When the reaction Ti-O + NH3 → Ti-NH2 + H-O of one molecule with one Ti-O bond in amorphous TiO2 network (one typical site, d(Ti–O) = 1.82 Å, ∠Ti–O–Ti = 146°, attacked Ti coordination 5 O, leaving O coordination 2 Ti, molecule not yet present) is calculated with r²SCAN+rVV10 (remark: a learned potential made the glass), the Bader charge of the attacked Ti is 2.27 e and the Bader charge of the leaving O is -1.11 e.
We ran r²SCAN+rVV10 on the reaction Ti-O + H2O → Ti-OH + H-O of one molecule with one Ti-O bond in amorphous TiSi2O6 network (at one 1.79 Å bond picked as typical, with the attacked Ti bonded to 4 O, and the leaving O to 1 Si and 1 Ti at an angle of 165° to the bond, with the molecule beside it, before it reacts) (remark: a learned potential made the glass; other bonds change too) and found that its Bader charge of the attacked Ti is 2.33 e, its Bader charge of the leaving O is -1.41 e, its Bader charge of the molecule's O is -1.31 e and its Bader charge of the transferred H is 0.66 e.